Formula  Space group  System  Functional  Strain energy E_s [meV per atom]  Axial stress under uniaxial loading (tensile positive) [GPa]
B-type Sc2O3  -  [001] axis strained by +1.5%, remaining dimensions unchanged  PET-OMAD-S (machine-learned potential)  2.671  5.122
ordered In0.6Ga0.4P0.6Sb0.4  R3m  [1-100] axis strained uniaxially by +3%  r2SCAN meta-GGA  5.753  2.046